When luzonite-type In$_{0.25}$Ga$_{0.75}$P is calculated with r²SCANh, the formation enthalpy is -0.49 eV/atom.
When Be$_2$In$_3$Al$_2$Si$_2$N$_9$ in No. 33 is calculated with HSEsol, the formation enthalpy is -0.95 eV/atom.
We ran DFT-r2SCAN on TaAlSi in Fdd2 and found that its formation enthalpy is -0.38 eV/atom.
When Mg$_3$Zn$_{12}$GeSe$_{16}$ in No. 217 is calculated with r²SCANh, the formation enthalpy is -0.93 eV/atom.
We ran r²SCAN+rVV10 on Ge7As in P-3m1 and found that its formation enthalpy is 0.02 eV/atom.
We ran DFT-r2SCAN on LiTiRhGe in No. 216 and found that its formation enthalpy is -0.77 eV/atom.
When CaScAl$_3$O$_7$ in No. 14 is calculated with DFT-HSE06, the formation enthalpy is -3.25 eV/atom.
When LaFeGe2 in P-1 is calculated with DFT-r2SCAN, the formation enthalpy is -0.55 eV/atom.
We ran DFT-r2SCAN on NiPt2Te2 in R-3m and found that its formation enthalpy is -0.22 eV/atom.
When CoSi$_4$ in No. 141 is calculated with DFT-r2SCAN, the formation enthalpy is -0.06 eV/atom.
When Sc$_4$RhSn$_4$ in No. 12 is calculated with DFT-r2SCAN, the formation enthalpy is -0.71 eV/atom.
When GdHf$_3$Ti$_8$O$_{23}$F in No. 1 is calculated with DFT-r2SCAN, the formation enthalpy is -3.50 eV/atom.
We ran DFT-r2SCAN on CoTeS in No. 29 and found that its formation enthalpy is -0.24 eV/atom.
We ran r²SCAN+U on MgV2O5 in Cmcm and found that its formation enthalpy is -2.63 eV/atom.
We ran r²SCAN+rVV10 on Ag$_8$MnIn$_7$Te$_{12}$Se$_3$I in No. 1 and found that its formation enthalpy is -0.35 eV/atom.
When La$_2$MoO$_6$ in No. 142 is calculated with DFT-r2SCAN, the formation enthalpy is -3.18 eV/atom.
When Mg2RuF6 in P42/mnm is calculated with DFT-r2SCAN, the formation enthalpy is -2.98 eV/atom.
When PbBe$_4$HfO$_7$ in No. 216 is calculated with DFT-r2SCAN, the formation enthalpy is -2.86 eV/atom.
When CaPtMoO$_6$ in No. 149 is calculated with r²SCAN+rVV10, the formation enthalpy is -1.93 eV/atom.
We ran DFT-r2SCAN on LiFeIr$_3$Al in No. 174 and found that its formation enthalpy is -0.34 eV/atom.
We ran DFT-r2SCAN on KPb$_7$Mo$_8$O$_{32}$ in No. 81 and found that its formation enthalpy is -1.97 eV/atom.
When CaHfN2 in P63/mmc is calculated with DFT-r2SCAN, the formation enthalpy is -1.79 eV/atom.
When B$_2$CN$_2$ in No. 156 is calculated with DFT-r2SCAN, the formation enthalpy is -0.98 eV/atom.
When Y$_2$Ni$_7$Pt$_{48}$Zn$_7$ in No. 225 is calculated with DFT-r2SCAN, the formation enthalpy is -0.31 eV/atom.